Compound; Space group; System; expt.; Theory; Remark; Result
BaNb₂V₂O₁₁; R3̄m; (011̄2) surface, a half-occupied layer of O termination above O, from the bulk band edges; -; hybrid DFT (HSE06); -; electron affinity 6.28 eV
orthorhombic SrSnO3; Pnma; Sn on Sr's site; -; r2SCAN with HSE06 band edges; further charges may be stable; "zero phonon line (hole capture at charge 0) 2.15 eV; relaxation energy (hole capture at charge 0) 1.05 eV; mean phonon energy (hole capture at charge 0) 41 meV; lower bound on the Huang Rhys factor (hole capture at charge 0) 25.6; classical barrier to nonradiative capture (hole capture at charge 0) 0.29 eV; emission peak if radiative (hole capture at charge 0) 1.10 eV"
In2S3; Cm; -; -; r2SCAN+rVV10; -; "exfoliation energy 16.9 meV/Å²; exfoliation energy 43 meV/atom; layer step in vacuum level 0.07 eV; layer thickness between outermost nuclei 6.06 Å"
alpha-beryllium oxide; -; Mg substituting for Be; -; DD-RSH-CAM; -; "transition level above valence band (0/-2) 10.77 eV; transition level below conduction band (0/-2) 0.94 eV"
B2 RuGa; Pm3̄m; (100) surface, a half-occupied layer of Ga termination above Ru; -; DFT (r2SCAN); -; surface energy 2.42 J/m²
GeSiS₃; P2₁/c; As substituting for Ge, in the growth that favours it most; -; r2SCAN+rVV10 with HSE06 band edges; -; "formation energy with Fermi level at valence band top (charge +1) -0.20 eV; formation energy with Fermi level at valence band top (charge 0) 1.37 eV; formation energy with Fermi level at valence band top (charge -1) 3.00 eV"
TlUTe₂Br; P2₁/m; -; -; r2SCAN+rVV10; -; "sizes of spin moments (with spin-orbit coupling, U) 1.90 μB; net spin moment (with spin-orbit coupling) 1.90 μB per formula unit"
Gd(NO₃)(OH)₂; P2₁; (101̄) surface, a half-occupied layer of O termination above N (out of NO), O (out of GdO), O, Gd (out of GdO), O (out of NO), H, H, a half-occupied layer of O and 2 O; -; r2SCAN+rVV10; -; "filled surface states above valence top 0.77 eV; tensile surface stress averaged over directions 0.6 N/m"
Sr2GeSe4; Ama2; N on Se's site, site 4b at 0.25 0.08 0.81, in the growth that favours it most; -; r2SCAN+rVV10 with HSE06 band edges; -; "formation energy with Fermi level at valence band top (charge +2) 2.85 eV; formation energy with Fermi level at valence band top (charge +1) 3.00 eV; formation energy with Fermi level at valence band top (charge 0) 3.32 eV; formation energy with Fermi level at valence band top (charge -1) 4.17 eV"
MoSi2-type Hf2Cu; I4/mmm; (001) surface, ending in Cu over Hf and, on the other side, ending in Hf over Hf; -; DFT (r2SCAN); -; "mean surface energy 1.89 J/m²; mean tensile surface stress averaged over directions 1.1 N/m"
HgCd₃Te₄; P4̄3m; interstitial H, in the growth that favours it most; -; r2SCAN+rVV10 with HSE06 band edges; further charges may be stable; "formation energy with Fermi level at valence band top (charge +1) 1.08 eV; formation energy with Fermi level at valence band top (charge -1) 3.24 eV"
cubic spinel zinc thioaluminate; -; N substituting for S; -; hybrid DFT (HSE06); -; transition level below conduction band (+1/-1) 2.86 eV
Ag2NiScF7; Imm2; Ag migration by the vacancy mechanism, charge: 1, path: the easiest that leads in all three directions; -; r2SCAN+U on a learned potential's paths; -; migration barrier in all three directions 0.46 eV
4H-silicon carbide; -; interstitial C adjacent to interstitial C; -; hybrid DFT (HSE06); -; "transition level above valence band (+2/+1) 0.32 eV; transition level below conduction band (+2/+1) 2.82 eV; transition level above valence band (+1/0) 0.74 eV; transition level below conduction band (+1/0) 2.40 eV"
wurtzite gallium nitride; -; P substituting for N; -; DFT (r2SCAN); -; transition level above valence band (+1/0) -0.08 eV
low quartz (silica); -; Zr substituting for Si adjacent to interstitial Na; -; hybrid DFT (HSE06); -; "binding energy (positive if they attract) (Fermi level at the valence band's top) 0.16 eV; binding energy (positive if they attract) (Fermi level at mid-gap) 0.16 eV; binding energy (positive if they attract) (between neutral defects) 1.08 eV"
tin dioxide (SnO₂); -; Clᵢ diffusion, rutile, charge state -1; -; hybrid DFT (HSE06); this method missed its lab check; migration barrier (along [0 0 1]) 0.16 eV
Mg₃MnNi₂; Fd3̄m; (100) surface, a half-occupied layer of Mn termination above 2 Ni; -; DFT (r2SCAN); -; tensile surface stress averaged over directions 0.5 N/m
eulytine-type bismuth germanate; -; -; density 7.1 g/cm³ (single crystal); DFT (r2SCAN); -; "energy above hull 0.0 meV/atom; cohesive energy 4.49 eV/atom; density 7.06 g/cm³; formation energy with spin-orbit coupling -1.499 eV/atom"
Ba₃Al(BO₃)₃; R3̄; K substituting for Ba; -; DD-RSH-CAM; further charges may be stable; "transition level above valence band (0/-1) 2.07 eV; transition level below conduction band (0/-1) 6.19 eV"
diamond-cubic germanium; -; interstitial Ni, in the growth that favours it most; -; r2SCAN with HSE06 band edges; further charges may be stable; "formation energy with Fermi level at valence band top (charge +3) 2.93 eV; formation energy with Fermi level at valence band top (charge +2) 2.17 eV; formation energy with Fermi level at valence band top (charge 0) 2.02 eV"
Ti3Sb; Pm-3n; dilute Al solute; -; DFT (r2SCAN); "it replaces Sb; with a chemical potential of -1.78 eV for the replaced atom"; heat of solution from its element -0.88 eV
cubic boron arsenide; F4̄3m; Si substituting for B adjacent to a missing B atom; -; hybrid DFT (HSE06); -; "binding energy (positive if they attract) (Si_B(+1) + v_B(0) → Si_B–v_B(+1)) 0.27 eV; binding energy (positive if they attract) (Si_B(+1) + v_B(-1) → Si_B–v_B(0)) 0.91 eV; binding energy (positive if they attract) (Si_B(+1) + v_B(-2) → Si_B–v_B(-1)) 1.21 eV; binding energy (positive if they attract) (Si_B(+1) + v_B(-3) → Si_B–v_B(-2)) 1.61 eV"
Ca₂PdPtSn₄; Amm2; (100) surface, a half-occupied layer of Sn termination above CaPd; -; DFT (r2SCAN); -; work function 3.90 eV